DFT results

a mean-field microkinetic model on RPBE//rev-vdW-DF2 (worse than guessing on published processes) gives thermal ALD of IrSi on Si-terminated IrSi(011) (axes b < a < c) from IrF6, then SiH3N(CH3)2 (doses: 10 Pa for 2 s then 100 Pa for 10 s, with 5 s purges) (remark: this model missed its lab check; some by-products' volatility is assumed; saturation is unsure, as dense layers rebuild the surface; self-limited growth, off the film's composition) a net areal density of Ir atoms added per cycle at 100 °C of 1.2 atoms/nm² and a net areal density of Si atoms added per cycle at 100 °C of 0.00 atoms/nm².